Si(001)-(2×1)-H surface with SB steps (unrebonded), reaction SiH3(g) + H* → SiH4(g) (abstraction by a radical) at a surface Si atom at a step's edge, 4.73 nm² slab cell
functional: transition-state theory on HSE06-D3(BJ)//r2SCAN+rVV10 with a ωB97M-V cluster correction
remark: r2SCAN+rVV10 missed its lab check on barriers; a barrierless path may exist; the surface has already gained unpaired spins
log10(k/s⁻¹) from the adsorbed state at 400 °C: 12.2